Computed values

* tetragonal LuScNb₂Si₂ (P4mm, No. 99): HSE03 (remark: doubtful: it includes the strain energy of another functional's geometry) alloy formation enthalpy from the P4/nmm parent compounds ScNbSi and LuNbSi 4.550 meV per atom
* tetragonal LuSc₃Nb₄Si₄ (I4mm, No. 107): r2SCAN-L (remark: doubtful: it includes the strain energy of another functional's geometry) alloy formation enthalpy from the P4/nmm parent compounds ScNbSi and LuNbSi 2.833 meV per atom